Calculated properties

formula; space group; system; method; surface energy γ [J/m^2]
Sc5SnBi4; No. 87; (110)-oriented surface, slab thickness = 13.2 Å; GGA-PBEsol; 0.88
RbSr2BiO5; Immm; (100) surface, 4.2 Å film; r²SCAN+D3(BJ); 0.79